PET-MAD-S 1.6 (machine-learned potential) run on Sr₂Sn (space group #225) finished: bulk modulus = 23 GPa